{"compound": "a-SiO2 slab with 4.1 surface OH per nm²", "system": "reaction [C6H4N3]* + HfCl4 → Cl* + [C6H4N3]HfCl3 at a full inhibitor layer of benzotriazole (bound by benzotriazole + OH* → C6H4N3* + H2O; 2.1 per nm²), lateral cell area: 1.45 nm²", "method": "HSE06-D3(BJ)//r2SCAN+rVV10", "remark": "not checked against measurements; an unconfirmed saddle; one patch of a glass that a learned potential made; the slab has a lower form", "transition-state energy (relative to the separated reactants) [eV]": 0.35, "activation barrier (from the adsorbed state) [eV]": 1.53}
{"compound": "amorphous phase of CaMgSi2O6", "system": "reaction Si-O + H2O → Si-OH + H-O of one molecule with one Si-O bond, scission of one typical 1.62 Å bond, first shell of attacked Si: 4 O, of departing O: 1 Si + 2 Ca, O-centered angles involving this bond 94° and 108°", "method": "PBE0-D3(BJ) on r2SCAN+rVV10 geometries", "remark": "barely checked against measurements; a learned potential made the glass; other bonds change too; probably about 0.2 eV too low, to judge by coupled cluster on molecules; the search is unsure in glasses with a metal; the highest of 2 saddles; a higher saddle may lie on the way", "transition-state energy (relative to the free gas and the empty glass) [eV]": 1.08}
{"compound": "clean Cu(111)", "system": "reaction Zr(NMe2)4 → C8H23N4Zr* + H* (by C-H scission; Zr(NMe2)4 = tetrakis(dimethylamido)zirconium) at a full inhibitor layer of butanethiol (bound by BuSH → C4H9S* + ½ H2; 6.1 per nm²), lateral cell area: 1.48 nm²", "method": "r2SCAN+rVV10", "remark": "not checked against measurements; a surface atom is drawn up, over an unknown barrier; from a constrained structure, not a true saddle", "transition-state energy (relative to the separated reactants) [eV]": 2.89, "activation barrier (from the adsorbed state) [eV]": 3.35, "shift of the transition-state energy by the inhibitor (inhibited less uninhibited surface, each at its best site) [eV]": 4.10}
{"compound": "bare W(110)", "system": "reaction Ru(EtCp)2 → C14H17Ru* + H* (by C-H scission; Ru(EtCp)2 = bis(ethylcyclopentadienyl)ruthenium) at a full inhibitor layer of 3-hexyne (bound by hexyne → C6H9* + ½ H2; 3.4 per nm²), less one molecule per cell,, 1.48 nm² cell", "method": "r2SCAN+rVV10", "remark": "not checked against measurements", "transition-state energy (relative to the separated reactants) [eV]": 0.20, "activation barrier (from the adsorbed state) [eV]": 1.09, "shift of the transition-state energy by the inhibitor (inhibited less uninhibited surface, each at its best site) [eV]": 4.22, "reaction energy (from the separated reactants to the adsorbed products) [eV]": -1.38}
{"compound": "amorphous Si3N4 with 4.3 NH2 and 4.3 NH per nm², carrying the product of N-H* + Mo(NtBu)2(NMe2)2 → N-Mo(NtBu)2(NMe2)* + HNMe2", "system": "reaction Mo(NtBu)2(NMe2)* + H2 → MoH(NtBu)2* + HNMe2, 2.33 nm² cell", "method": "rev-vdW-DF2//r2SCAN+rVV10", "remark": "not checked against measurements; its edge-sharing tetrahedra may be unusually reactive; one patch of a glass that a learned potential made; the reference surface relaxed to a lower form; the slab has a lower form", "transition-state energy (relative to the separated reactants) [eV]": 1.32, "reaction energy (from the separated reactants to the adsorbed products) [eV]": 0.33, "reaction energy (from the separated reactants to the separated products) [eV]": 0.77, "desorption energy of the gaseous product [eV]": 0.44}
{"compound": "disordered RuO2 on Ru(0001) with an OH density of 3.8 nm⁻² (ruthenium native-oxide model)", "system": "reaction Ru(EtCp)2 → C14H17Ru* + H* (by C-H scission; Ru(EtCp)2 = bis(ethylcyclopentadienyl)ruthenium) at a full inhibitor layer of (dimethylamino)trimethylsilane (bound by SiMe3(NMe2) + H* → SiC3H9* + C2H7N; 2.5 per nm²), lateral cell area: 1.57 nm²", "method": "rev-vdW-DF2//r2SCAN+rVV10", "remark": "not checked against measurements; from a constrained structure, not a true saddle; its electronic state is in doubt; one patch of a glass that a learned potential made", "transition-state energy (relative to the separated reactants) [eV]": 2.21, "activation barrier (from the adsorbed state) [eV]": 2.83, "shift of the transition-state energy by the inhibitor (inhibited less uninhibited surface, each at its best site) [eV]": 2.02}
{"compound": "clean Ru(0001)", "system": "reaction Ru(dmbd)(CO)3 → Ru(dmbd)(CO)3* (between the inhibitors; Ru(dmbd)(CO)3 = tricarbonyl(2,3-dimethylbutadiene)ruthenium) at a full inhibitor layer of ethanol (bound by EtOH → C2H5O* + ½ H2; 5.7 per nm²), less one molecule per cell,, lateral cell area: 1.57 nm²", "method": "r2SCAN+rVV10", "remark": "not checked against measurements; the inhibitors move aside, over an unknown barrier; the top may be a constrained point on the way into the layer", "transition-state energy (relative to the separated reactants) [eV]": 0.73, "activation barrier (from the adsorbed state) [eV]": 1.17}
{"compound": "amorphous InGaZnO4 with an areal OH density of 6.9 groups/nm²", "system": "reaction O-TaCl4* + H2O → O-TaCl3(OH)* + HCl (co-reactant's ligand exchange; following O-H* + TaCl5 → O-TaCl4* + HCl; the grafted Ta is bonded to one O and one OH of the surface), 1.16 nm² slab cell", "method": "RPBE//r2SCAN+rVV10", "remark": "r2SCAN+rVV10 missed its lab check on barriers; a higher saddle may lie on the way; one patch of a glass that a learned potential made", "transition-state energy (relative to the separated reactants) [eV]": 0.47, "reverse barrier (from an intermediate) [eV]": 0.39}
{"compound": "bare TiN(100) surface", "system": "reaction [C6H6N]* + WF6 → F* + [C6H6N]WF5 at a full inhibitor layer of aniline (bound by aniline → C6H6N* + ½ H2; 4.5 per nm²), lateral cell area: 1.78 nm²", "method": "rev-vdW-DF2//r2SCAN+rVV10", "remark": "not checked against measurements; from a constrained structure, not a true saddle; other bonds change too; the top may be a constrained point on the way into the layer", "transition-state energy (relative to the separated reactants) [eV]": 1.48}
{"compound": "a-HfO2 slab with 6.7 surface OH per nm²", "system": "reaction O-H* + Hf(MeCp)2Me(OMe) → O-Hf(MeCp)2Me* + MeOH (Hf(MeCp)2Me(OMe) = methoxo(methyl)bis(methylcyclopentadienyl)hafnium) at a full inhibitor layer of (dimethylamino)trimethylsilane (bound by SiMe3(NMe2) + H* → SiC3H9* + C2H7N; 2.5 per nm²), less one molecule per cell,, lateral cell area: 1.19 nm²", "method": "ωB97M-V//r2SCAN+rVV10", "remark": "not checked against measurements; one patch of a glass that a learned potential made", "transition-state energy (relative to the separated reactants) [eV]": 0.30, "activation barrier (from the adsorbed state) [eV]": 1.65, "shift of the transition-state energy by the inhibitor (inhibited less uninhibited surface, each at its best site) [eV]": 1.05, "reaction energy (from the separated reactants to the adsorbed products) [eV]": -0.88, "reaction energy (from the separated reactants to the separated products) [eV]": 0.04}
{"compound": "clean Mo(110)", "system": "reaction Mo(NMe2)4 → C8H23MoN4* + H* (by C-H scission; Mo(NMe2)4 = tetrakis(dimethylamido)molybdenum) at a full inhibitor layer of acetylacetone (enol) (bound by Hacac → C5H7O2* + ½ H2; 3.3 per nm²), lateral cell area: 1.54 nm²", "method": "optB88-vdW//r2SCAN+rVV10", "remark": "not checked against measurements; an unconfirmed saddle", "transition-state energy (relative to the separated reactants) [eV]": 1.34, "activation barrier (from the adsorbed state) [eV]": 2.24, "shift of the transition-state energy by the inhibitor (inhibited less uninhibited surface, each at its best site) [eV]": 4.76}
{"compound": "clean Co(0001)", "system": "reaction MoOF4 → MoF4* + O*, lateral cell area: 0.84 nm²", "method": "RPBE//r2SCAN+rVV10", "remark": "r2SCAN+rVV10 missed its lab check on barriers; a higher saddle may lie on the way; a lower path may exist; a structure isn't fully relaxed", "transition-state energy (relative to the separated reactants) [eV]": 1.13}
{"compound": "amorphous silicon nitride with 20 at.% incorporated H (SiN:H, simulated as Si44N62H26)", "system": "reaction Si-N + H2 → Si-H + H-N of one molecule with one Si-N bond, one representative bond, d(Si–N) = 1.71 Å, forming ∠Si–N–Si = 111° and 131°, attacked Si bound to 4 N, leaving N to 3 Si", "method": "PBE0-D3(BJ) on r2SCAN+rVV10 geometries", "remark": "barely checked against measurements; the glass is a bond-switching model; other bonds change too; probably about 0.2 eV too low, to judge by coupled cluster on molecules; the highest of 2 saddles; the attacked bond doesn't fully break", "transition-state energy (relative to the free gas and the empty glass) [eV]": 2.27, "activation barrier (from the molecule's lowest state beside the bond) [eV]": 1.97}
{"compound": "a-Al2O3 slab with 7.2 surface OH per nm²", "system": "reaction O-H* + MoOF4 → O-MoOF3* + HF at a full inhibitor layer of (dimethylamino)trimethylsilane (bound by SiMe3(NMe2) + H* → SiC3H9* + C2H7N; 2.7 per nm²), less one molecule per cell,, lateral cell area: 1.11 nm²", "method": "HSE06-D3(BJ)//r2SCAN+rVV10", "remark": "not checked against measurements; one patch of a glass that a learned potential made; the slab has a lower form", "transition-state energy (relative to the separated reactants) [eV]": -0.71, "activation barrier (from the adsorbed state) [eV]": 0.76, "shift of the transition-state energy by the inhibitor (inhibited less uninhibited surface, each at its best site) [eV]": 0.61, "reaction energy (from the separated reactants to the adsorbed products) [eV]": -2.10, "reaction energy (from the separated reactants to the separated products) [eV]": -1.17}
{"compound": "bare C54-TiSi2(001)", "system": "reaction Hf(NMe2)4 → Hf(NMe2)3* + NMe2* (Hf(NMe2)4 = tetrakis(dimethylamido)hafnium) at a full inhibitor layer of trimethoxy(propyl)silane (bound by Si(nPr)(OMe)3 → SiC5H13O2* + CH3O*; 1.3 per nm²), 1.57 nm² cell", "method": "r2SCAN+rVV10", "remark": "not checked against measurements; from a constrained structure, not a true saddle; the slab has a lower form", "transition-state energy (relative to the separated reactants) [eV]": 1.17, "activation barrier (from the adsorbed state) [eV]": 1.96, "shift of the transition-state energy by the inhibitor (inhibited less uninhibited surface, each at its best site) [eV]": 3.99}
{"compound": "hydroxylated rutile SnO2(110), with 4.7 terminal OH and 4.7 bridging OH per nm²", "system": "reaction O-H* + SiMe3(NMe2) → O-SiMe3* + HNMe2 (SiMe3(NMe2) = (dimethylamino)trimethylsilane), lateral cell area: 1.29 nm²", "method": "r2SCAN+rVV10", "remark": "this method missed its lab check on barriers; a lower path may exist; sensitive to the slab's thickness", "transition-state energy (relative to the separated reactants) [eV]": -0.07, "largest barrier from a minimum on the path itself [eV]": 0.84}
{"compound": "porous organosilicate glass (SiCOH) with two methyl groups to three Si (modelled as Si27C18O45H54)", "system": "reaction Si-O + NH3 → Si-NH2 + H-O of one molecule with one Si-O bond, at one 1.62 Å bond picked as typical, with the attacked Si bonded to 3 O and 1 C, and the leaving O to 2 Si at an angle of 152° to the bond", "method": "r2SCAN on r2SCAN+rVV10 geometries", "remark": "barely checked against measurements; the glass is a bond-switching model; probably about 0.2 eV too low, to judge by coupled cluster on molecules", "transition-state energy (relative to the free gas and the empty glass) [eV]": 1.72, "activation barrier (from the molecule's lowest state beside the bond) [eV]": 1.93}
{"compound": "native oxide of molybdenum, modeled as amorphous MoO3 with 4.1 OH per nm²", "system": "reaction O-[C3H9Si]* + Hf(NMe2)4 → O-Hf(NMe2)3* + [C3H9Si]NMe2 (Hf(NMe2)4 = tetrakis(dimethylamido)hafnium) at a full inhibitor layer of (dimethylamino)trimethylsilane (bound by SiMe3(NMe2) + H* → SiC3H9* + C2H7N; 2.7 per nm²), less one molecule per cell,, lateral cell area: 1.46 nm²", "method": "optB88-vdW//r2SCAN+rVV10", "remark": "not checked against measurements; from a constrained structure, not a true saddle; its electronic state is in doubt; may be too low, as electrons probably enter the slab's coarsely sampled conduction band; one patch of a glass that a learned potential made", "transition-state energy (relative to the separated reactants) [eV]": 1.23, "activation barrier (from the adsorbed state) [eV]": 2.96}
{"compound": "a-TiO2 slab with 4.1 surface OH per nm²", "system": "reaction O-H* + Ru(PhEt)(Et-chd) → O-Ru(Et-chd)(PhEt·H)* (Ru(PhEt)(Et-chd) = (1-ethyl-1,4-cyclohexadiene)(ethylbenzene)ruthenium), lateral cell area: 1.46 nm²", "method": "r2SCAN+rVV10", "remark": "this method missed its lab check on barriers; a higher saddle may lie on the way; a lower path may exist; one patch of a glass that a learned potential made; the saddle covers only part of the step", "transition-state energy (relative to the separated reactants) [eV]": -0.14}
{"compound": "hydroxylated monoclinic ZrO2 (-111) surface with a bridging OH density of 4.5 nm⁻²", "system": "reaction [C4H9S]* + Ru(tmm)(CO)3 → [C4H9S]Ru(tmm)(CO)2* + CO (Ru(tmm)(CO)3 = tricarbonyl(trimethylenemethane)ruthenium) at a full inhibitor layer of butanethiol (bound by BuSH + OH* → C4H9S* + H2O; 3.0 per nm²), lateral cell area: 1.33 nm²", "method": "rev-vdW-DF2//r2SCAN+rVV10", "remark": "not checked against measurements; an unconfirmed saddle", "transition-state energy (relative to the separated reactants) [eV]": 1.10, "activation barrier (from the adsorbed state) [eV]": 1.73}
{"compound": "a-Ta2O5 slab with 4.7 surface OH per nm²", "system": "reaction O-H* + Ru(EtCp)2 → O-Ru(EtCp)* + EtCpH (Ru(EtCp)2 = bis(ethylcyclopentadienyl)ruthenium) at a full inhibitor layer of butanethiol (bound by BuSH + OH* → C4H9S* + H2O; 3.1 per nm²), lateral cell area: 1.27 nm²", "method": "rev-vdW-DF2//r2SCAN+rVV10", "remark": "not checked against measurements; from a constrained structure, not a true saddle; one patch of a glass that a learned potential made; the slab has a lower form", "transition-state energy (relative to the separated reactants) [eV]": 0.70, "activation barrier (from the adsorbed state) [eV]": 1.41, "shift of the transition-state energy by the inhibitor (inhibited less uninhibited surface, each at its best site) [eV]": 0.42}